{"compound": "orthorhombic Rb₂CsNbO₄", "space_group": "No. 39", "method": "HSE06", "calculated bandgap energy [eV]": 4.70}
{"compound": "tetragonal Ca₄Hf₃O₁₀", "space_group": "No. 139", "method": "PBE0", "calculated bandgap energy [eV]": 5.87}
{"compound": "KSrSb", "space_group": "P4/nmm", "method": "LDA", "calculated bandgap energy [eV]": 1.22}
{"compound": "rhombohedral HgMg₃Se₂Te₂", "space_group": "No. 160", "method": "LDA", "calculated bandgap energy [eV]": 0.58}
{"compound": "NaAgF3", "space_group": "Pm-3m", "method": "WC", "calculated bandgap energy [eV]": 0.00}
{"compound": "cubic Ba₂IrO₆", "space_group": "No. 225", "system": "ε_biax = +4.5% in the (110) plane", "method": "HSE06", "remark": "doubtful: the cell isn't fully relaxed", "calculated bandgap energy [eV]": 0.00}
{"compound": "Fe2NiPtGe8", "space_group": "Immm", "method": "r²SCAN", "calculated bandgap energy [eV]": 0.00}
{"compound": "rhombohedral Ba₂BiSbO₆", "space_group": "No. 148", "system": "ε_biax = -0.5% in the (0001) plane", "method": "AM05", "calculated bandgap energy [eV]": 1.86}
{"compound": "hexagonal CrPt₃", "space_group": "No. 194", "system": "up-up-down-down magnetic structure", "method": "OFR2", "calculated bandgap energy [eV]": 0.00}
{"compound": "cubic Li₂MgSn", "space_group": "No. 216", "method": "HSE06", "remark": "doubtful: the gap is so narrow that the bands may be crossed or inverted", "calculated bandgap energy [eV]": 0.11}
{"compound": "tetragonal Zr₂N₂O", "space_group": "No. 139", "method": "evGW@r²SCAN", "calculated bandgap energy [eV]": 2.99}
{"compound": "tetragonal CdB₂O₄", "space_group": "No. 87", "system": "-2.4% strain applied along the [001] axis", "method": "r²SCAN", "calculated bandgap energy [eV]": 3.12}
{"compound": "scheelite SrWO4", "space_group": "I41/a", "system": "+4.5% shear strain between [001] and [100]", "method": "HSE06", "calculated bandgap energy [eV]": 5.94}
{"compound": "orthorhombic SrCaPb", "space_group": "No. 62", "system": "strained +2.4% in shear between [010] and [001]", "method": "mTASK", "calculated bandgap energy [eV]": 1.26}
{"compound": "NdSb2O4Cl", "space_group": "P4/mmm", "method": "HSE06", "remark": "doubtful", "calculated bandgap energy [eV]": 1.50}
{"compound": "triclinic C₆H₈O₄", "space_group": "No. 1", "method": "HSE06+D3", "calculated bandgap energy [eV]": 4.75}
{"compound": "cubic SrNiYTaO₆", "space_group": "No. 216", "method": "SCAN", "calculated bandgap energy [eV]": 2.04}
{"compound": "PtAuO2", "space_group": "P2/m", "method": "mBEEF", "calculated bandgap energy [eV]": 0.00}
{"compound": "orthorhombic GeBi₂S₂Te₂", "space_group": "No. 25", "method": "r²SCAN", "calculated bandgap energy [eV]": 0.00}
{"compound": "monoclinic NbV₇B₈", "space_group": "No. 5", "system": "ε_biax = +3% in the (001) plane", "method": "HSE06", "calculated bandgap energy [eV]": 0.00}
{"compound": "rhombohedral InGaAl₂P₄", "space_group": "No. 160", "method": "HSE06", "calculated bandgap energy [eV]": 1.92}
{"compound": "hexagonal Y₃PdNiCuSi₃", "space_group": "No. 174", "system": "+2.4% (0001) biaxial strain, out-of-plane dimension fixed", "method": "r²SCAN+rVV10", "calculated bandgap energy [eV]": 0.00}
{"compound": "tetragonal BaSr₂Sc₂O₆", "space_group": "No. 139", "method": "HSE06", "calculated bandgap energy [eV]": 3.38}
{"compound": "C24H18NPS", "space_group": "P-1", "method": "HSE06+D3(BJ)", "calculated bandgap energy [eV]": 3.67}